DFT results

## Lu2FeCoC2 (P42/mcm), double counting: fixed, bands: r2scan, kelvin: 600
r2SCAN+DMFT at 600 K with a fixed double counting, paramagnetic results
paramagnet's gap by DMFT: 0.0 eV

## ZrFe3Co8Al4 (I4/mmm, No. 139), double counting: fixed, kelvin: 600
r2SCAN+DMFT at 600 K with a fixed double counting, paramagnetic results
paramagnet's gap by DMFT: 0.0 eV
paramagnet's largest lasting local moment along one axis by DMFT: 2.53 μB
largest instantaneous local moment along one axis by DMFT: 2.75 μB

## Sc2Mn3Fe (P63/mmc, No. 194), double counting: fixed, bands: pbesol, kelvin: 600
PBEsol+DMFT at 600 K with a fixed double counting, paramagnetic results
paramagnet's gap by DMFT: 0.0 eV
mass enhancement by DMFT: 1.59
electronic heat capacity coefficient γ by DMFT, per formula unit: 39.3 mJ/(mol K²)
paramagnet's largest lasting local moment along one axis by DMFT: 0.53 μB
largest instantaneous local moment along one axis by DMFT: 2.10 μB

## Hf3Fe2Rh3Sn3 (Imm2, No. 44), double counting: fixed, bands: r2scan, kelvin: 600
r2SCAN+DMFT at 600 K with a fixed double counting, paramagnetic results
paramagnet's gap by DMFT: 0.0 eV
paramagnet's largest lasting local moment along one axis by DMFT: 0.88 μB
largest instantaneous local moment along one axis by DMFT: 1.81 μB